At the r2SCAN+rVV10 level, Tl2Mg3Te4 (Ibam) shows a volumetric mass density of 5.50 g/cm3 and a crystal binding energy relative to isolated atoms of 2.99 eV/atom.
At the r2SCAN level, AuO (Pbcn) shows a volumetric mass density of 11.94 g/cm3, an energy relative to competing phases of 13 meV atom⁻¹ and a crystal binding energy relative to isolated atoms of 3.24 eV/atom.
At the r2SCAN level, BeV4Se8 (F-43m) shows a volumetric mass density of 5.44 g/cm3, an energy relative to competing phases of -7 meV atom⁻¹ and a crystal binding energy relative to isolated atoms of 4.22 eV/atom.
According to rev-vdW-DF2, SrHf<sub>2</sub>O<sub>2</sub>N<sub>2</sub> (R-3m) has a volumetric mass density of 7.90 g/cm3.
At the r2SCAN+rVV10 level, PdBi<sub>3</sub> (Pnma) shows a volumetric mass density of 11.10 g/cm3, an energy relative to competing phases of 51 meV atom⁻¹, a crystal binding energy relative to isolated atoms of 3.14 eV/atom and a total DOS at the Fermi energy of 0.42 per eV per atom.
At the r2SCAN+rVV10 level, Fe(OH)F (R3m) shows a volumetric mass density of 3.67 g/cm3, an energy relative to competing phases of 51 meV atom⁻¹ and a crystal binding energy relative to isolated atoms of 4.37 eV/atom.
At the r2SCAN level, TiV<sub>2</sub>Pt (P4<sub>2</sub>/mmc) shows a volumetric mass density of 9.95 g/cm3, an energy relative to competing phases of 16 meV atom⁻¹, a crystal binding energy relative to isolated atoms of 5.49 eV/atom and a total DOS at the Fermi energy of 0.73 per eV per atom.
At the r2SCAN+rVV10 level, CaV<sub>2</sub>W<sub>4</sub>S<sub>12</sub> (P-31m) shows a volumetric mass density of 5.93 g/cm3, an energy relative to competing phases of 65 meV atom⁻¹ and a crystal binding energy relative to isolated atoms of 5.45 eV/atom.
According to r2SCAN+rVV10, LaBi<sub>2</sub> (Pnnm) has a volumetric mass density of 9.64 g/cm3, an energy relative to competing phases of -16 meV atom⁻¹, a crystal binding energy relative to isolated atoms of 3.99 eV/atom and a total DOS at the Fermi energy of 0.42 per eV per atom.
At the r2SCAN level, BaLaY<sub>3</sub>Si<sub>3</sub>O<sub>13</sub> (P-1) shows a volumetric mass density of 5.00 g/cm3, an energy relative to competing phases of 13 meV atom⁻¹ and a crystal binding energy relative to isolated atoms of 6.84 eV/atom.
According to r2SCAN+rVV10, GaSi<sub>2</sub>Se (P3m1) has a volumetric mass density of 3.80 g/cm3, an energy relative to competing phases of 4 meV atom⁻¹ and a crystal binding energy relative to isolated atoms of 4.18 eV/atom.
At the r2SCAN+rVV10 level, Li<sub>8</sub>InGa<sub>7</sub>Te<sub>16</sub> (P1) shows a volumetric mass density of 4.67 g/cm3, an energy relative to competing phases of 6 meV atom⁻¹ and a crystal binding energy relative to isolated atoms of 3.12 eV/atom.
At the r2SCAN level, Ni<sub>3</sub>CdZn<sub>2</sub>Al<sub>12</sub> (I4<sub>1</sub>/amd) shows a volumetric mass density of 4.16 g/cm3, an energy relative to competing phases of 56 meV atom⁻¹, a crystal binding energy relative to isolated atoms of 3.61 eV/atom and a total DOS at the Fermi energy of 0.30 per eV per atom.
According to r2SCAN+rVV10, NaCaIn<sub>4</sub>N<sub>4</sub> (P2/m) has a volumetric mass density of 5.94 g/cm3, an energy relative to competing phases of 102 meV atom⁻¹, a crystal binding energy relative to isolated atoms of 3.62 eV/atom and a total DOS at the Fermi energy of 0.33 per eV per atom.
According to r2SCAN, La2Be3SiB4O14 (P1) has a volumetric mass density of 4.63 g/cm3, an energy relative to competing phases of 26 meV atom⁻¹ and a crystal binding energy relative to isolated atoms of 6.73 eV/atom.
At the r2SCAN+rVV10 level, CsYMnSe<sub>3</sub> (Cmcm) shows a volumetric mass density of 4.70 g/cm3, an energy relative to competing phases of -8 meV atom⁻¹ and a crystal binding energy relative to isolated atoms of 4.48 eV/atom.
According to r2SCAN, Ba₃LaInP₄ (R3m, no. 160) has a volumetric mass density of 4.58 g/cm3 and a crystal binding energy relative to isolated atoms of 3.96 eV/atom.
According to r2SCAN, LaY3BiTe3 (Pm-3m) has a volumetric mass density of 6.64 g/cm3, an energy relative to competing phases of 26 meV atom⁻¹, a crystal binding energy relative to isolated atoms of 4.67 eV/atom and a total DOS at the Fermi energy of 0.54 per eV per atom.
According to r2SCAN, ThPt<sub>15</sub>In<sub>2</sub>Sn<sub>2</sub> (P2/m) has a volumetric mass density of 17.95 g/cm3, an energy relative to competing phases of 27 meV atom⁻¹, a crystal binding energy relative to isolated atoms of 5.67 eV/atom and a total DOS at the Fermi energy of 0.47 per eV per atom.
According to r2SCAN+rVV10, Sr<sub>4</sub>Sb<sub>2</sub>Se (Cc) has a volumetric mass density of 4.76 g/cm3, an energy relative to competing phases of 12 meV atom⁻¹ and a crystal binding energy relative to isolated atoms of 3.86 eV/atom.
According to r2SCAN+rVV10, KSbO2 (Pbcm) has a volumetric mass density of 4.03 g/cm3, an energy relative to competing phases of 26 meV atom⁻¹ and a crystal binding energy relative to isolated atoms of 4.00 eV/atom.
At the r2SCAN+rVV10 level, LiBe<sub>2</sub>GaSe<sub>4</sub> (I-4) shows a volumetric mass density of 4.37 g/cm3, an energy relative to competing phases of 30 meV atom⁻¹ and a crystal binding energy relative to isolated atoms of 3.87 eV/atom.
At the r2SCAN+U level, Ga2Ti3O7 (P21/m) shows a volumetric mass density of 4.01 g/cm3 and an energy relative to competing phases of 179 meV atom⁻¹.
At the r2SCAN level, TbBeGeH (P4/nmm) shows a volumetric mass density of 7.28 g/cm3, an energy relative to competing phases of 0 meV atom⁻¹ and a total DOS at the Fermi energy of 0.10 per eV per atom.